{"compound": "La in Cu at 700 K", "method": "r2SCAN", "grain boundary segregation free energy [eV]": -1.89, "solute segregation energy at the strongest trapping site [eV]": -2.42, "volume change per solute atom [Å3]": 22.4}
{"compound": "P63/mmc PtSb(10-10) grown on Fm-3m MgO(100)", "method": "r2SCAN+rVV10", "remark": "this method failed a lab check: work of separation", "work of separation [J/m^2]": 0.376}
{"compound": "ordered Hf0.2Ti0.8C", "space_group": "I4/mmm", "method": "r2SCAN", "computed energy band gap [eV]": 0.00}
{"compound": "Fm-3m LiF(100)/R-3m NaErS2(10-14) heterojunction", "method": "r2SCAN+rVV10 with HSE06 band edges", "remark": "4f levels left out", "valence-band offset (LiF minus NaErS2) [eV]": -4.91, "conduction-band offset (LiF minus NaErS2) [eV]": 3.80}
{"compound": "Pm-3n Nb3Pt(100)/P63mc AlN(11-20)", "method": "r2SCAN+rVV10 with HSE06 band edges", "remark": "this method failed a lab check: a barrier's change between two metals on one substrate", "n-type Schottky barrier [eV]": 2.70, "p-type Schottky barrier [eV]": 2.94}
{"compound": "HfRu2PdIn2", "space_group": "P4/mmm", "method": "r2SCAN", "ρ [g cm⁻³]": 11.76, "formation energy with respect to competing phases [meV per atom]": 17, "cohesive energy [eV/atom]": 5.18, "electronic density of states at the Fermi level N(E_F) [per eV per atom]": 0.24}
{"compound": "In in contact with Cd2SeTe(001)", "method": "r2SCAN with HSE06 band edges", "remark": "this method failed a lab check: a barrier's change between two contacts on one III–V crystal; this method failed a lab check: a barrier's change between two nitrides or other such compounds on Si or Ge", "n-type Schottky barrier [eV]": -0.124, "p-type Schottky barrier [eV]": 1.22}
{"compound": "Pnma YF3(010)/Imma Zn2SnO4(100) [spinel (110)] heterojunction", "method": "r2SCAN+rVV10 with HSE06 band edges", "valence-band offset (YF3 minus Zn2SnO4) [eV]": -3.22, "conduction-band offset (YF3 minus Zn2SnO4) [eV]": 4.28}
{"compound": "Fm-3m Au(110)/R3m CsGeI3(11-20), fit 2", "method": "r2SCAN+rVV10 with HSE06 band edges", "remark": "this method failed a lab check: a barrier's change between two metals on one substrate", "n-type Schottky barrier [eV]": 1.14, "p-type Schottky barrier [eV]": -0.0752}
{"compound": "AlIr on amorphous ZrO2", "method": "r2SCAN", "remark": "a learned potential made the glass; this method failed a lab check: effective work function on HfO₂", "effective metal work function [eV]": 4.09}
{"compound": "Ni3In", "space_group": "P63/mmc", "method": "r2SCAN", "magnetic moment per atom [μB/atom]": 0.00}
{"compound": "F-43m AlAs(110) on C2/m Ga2O3(100)", "method": "r2SCAN+rVV10", "work of separation [J/m^2]": 0.832, "shortest film–substrate distance [angstrom]": 1.82, "potential step due to the interface dipole [eV]": 0.577}